DFT results

## non-crystalline InGaZnO4 formed by cooling at 3 kelvin per picosecond, In atom (bonded to 6 O; 2.81 Å from the defect) at an O vacancy holding two H (charge +2; as one H on metal and a hydroxyl; the missing O was bonded to 3 In and 1 Zn; nearest metals In at 2.1 Å, In at 2.1 Å, In at 2.6 Å, Zn at 2.7 Å and Ga at 3.2 Å)
LAK on r²SCAN geometries results
remark: such values missed their lab check, which had only other elements; a learned potential made the glass
quadrupole coupling constant C_Q of ¹¹⁵In: 166 MHz